Computed values

When Sc2Bi2AsCl (P3m1) (on the lattice of Lu2Bi2AsCl) is calculated with r²SCAN+D3(BJ), the theoretical band-gap energy is 0.00 eV.